Simulation summary

Calculations on vacancy on a threefold site in 5 nm of HfO2 with a 3.35 nm SiO2 underlayer with hybrid DFT (HSE06) yield an E_binding of 0.000 eV.